{"formula": "BaB2O4", "sg": "Aea2, no. 41", "xc": "r²SCAN+rVV10", "shear modulus μ [GPa]": 30, "Young's modulus E [GPa]": 79, "measured": "BaB2O4 (β, R3): shear modulus 11 GPa, Young's modulus 30 GPa"}
{"formula": "Cu4In4PTe7", "sg": "F-43m", "case": "(111) surface", "xc": "r2SCAN", "adsorption energy of the undissociated H2O molecule with the r²SCAN meta-GGA [eV]": -0.18}
{"formula": "Y7Cu16WO32", "sg": "P1, no. 1", "xc": "r²SCAN+U", "density ρ [g/cm³]": 6.46, "formation energy ΔEcp relative to the most competing phases [meV atom⁻¹]": 40}
{"formula": "Ta3Te2", "sg": "C2/m, no. 12", "xc": "r²SCAN+rVV10", "magnetic moment [μB per atom]": 0.00}